DFT results

| Formula | Symmetry | System | Theory | Remark | Result |
|---|---|---|---|---|---|
| PtIr2Cu3 | P-6m2 | +1.5% biaxial strain in the (0001) plane | HSE06 | - | DOS within ~0.2 eV of E_F 0.629 states/eV per atom; ΔE vs. the undeformed cell 10.12 meV/atom; mean in-plane stress σ_∥ (positive = tensile) 7.444 GPa |
| Cu3Ga2Al | P4/mmm | - | r2SCAN-L | - | DOS within ~0.2 eV of E_F 0.266 states/eV per atom |
| Ni₃InSn₂ | P6/mmm | - | r2SCAN | doubtful | DOS within ~0.2 eV of E_F 0.352 states/eV per atom |
| Zr2HfC2N | P-3m1 | - | MS2 | - | DOS within ~0.2 eV of E_F 0.167 states/eV per atom |
| HfNb₂Ru₃ | P4/mmm | - | LAK | - | DOS within ~0.2 eV of E_F 1.103 states/eV per atom |
| Sn₃S₂Se₂Te₂ | P3m1 | - | optB88-vdW | - | DOS within ~0.2 eV of E_F 0.318 states/eV per atom |
| CaMgLaAg | P4mm | - | WC | - | DOS within ~0.2 eV of E_F 0.862 states/eV per atom |
| CaAu₃SnGe | P-6m2 | - | LDA | - | DOS within ~0.2 eV of E_F 0.458 states/eV per atom |
| TiGe | Immm | - | HSE06 | - | DOS within ~0.2 eV of E_F 0.372 states/eV per atom |
| TaNb₅ | Cmmm | - | r2SCAN | - | DOS within ~0.2 eV of E_F 1.383 states/eV per atom |
| C54 TiSi2 | Fddd | -1.2% uniaxial strain along [100] | HSEsol | - | DOS within ~0.2 eV of E_F 0.284 states/eV per atom; ΔE vs. the undeformed cell 2.027 meV/atom; applied uniaxial stress (σ > 0 for tension) -4.045 GPa |
| MgTi₂Pd₃ | P4/mmm | - | LDA | - | DOS within ~0.2 eV of E_F 1.075 states/eV per atom |
| WCoPt | Imm2 | -1% uniaxial strain along [010] | r2SCAN | - | DOS within ~0.2 eV of E_F 0.705 states/eV per atom; avg. Fermi velocity v_F 4.294 10⁵ m/s; ΔE vs. the undeformed cell 0.847 meV/atom; applied uniaxial stress (σ > 0 for tension) -2.047 GPa |
| Nb2RuCu | Cmmm | - | r2SCAN+D3(BJ) | - | DOS within ~0.2 eV of E_F 0.760 states/eV per atom; avg. Fermi velocity v_F 4.747 10⁵ m/s |
| B11 TiAu | P4/nmm | - | LDA | - | DOS within ~0.2 eV of E_F 0.512 states/eV per atom; avg. Fermi velocity v_F 4.321 10⁵ m/s |
| TaN₂F₄ | P-1 | +3% [001] uniaxial strain | HSE12s | - | DOS within ~0.2 eV of E_F 0.702 states/eV per atom |
| TiMoS₃Se | P3m1 | - | r2SCAN+rVV10 | - | DOS within ~0.2 eV of E_F 0.351 states/eV per atom |
| Ta₅W₄ | P-3m1 | - | PBEsol | - | DOS within ~0.2 eV of E_F 0.790 states/eV per atom; G_VRH 77.49 GPa; Hill-averaged Young's modulus 210.9 GPa; C11 354.4 GPa; C12 205.5 GPa; C13 194.4 GPa |
| InAlSe₂ | C2/m | fixed InAlS₂ cell | vdW-DF3-opt1 | - | DOS within ~0.2 eV of E_F 0.070 states/eV per atom |
| Zr₂S₃Te | P3m1 | - | r2SCAN-L | - | DOS within ~0.2 eV of E_F 0.223 states/eV per atom |
| PdNi2Sn4 | R-3m | at 12 GPa | BLYP | - | DOS within ~0.2 eV of E_F 0.312 states/eV per atom |
| Hf3S2Se2Te2 | P3m1 | -1.5% biaxial strain in the (0001) plane | r2SCAN | - | DOS within ~0.2 eV of E_F 0.195 states/eV per atom |
| Cs₃AgTe | P6₃/m | -1.5% [0001] uniaxial strain | HSE06 | doubtful | DOS within ~0.2 eV of E_F 0.316 states/eV per atom |
| CrCoNi₂ | P4/mmm | fixed CrCoPt₂ cell | WC | - | DOS within ~0.2 eV of E_F 2.059 states/eV per atom; avg. Fermi velocity v_F 1.724 10⁵ m/s; spin polarisation in the vicinity of the Fermi level 3.21 %; highest spin moment of any atom 2.753 Bohr magnetons |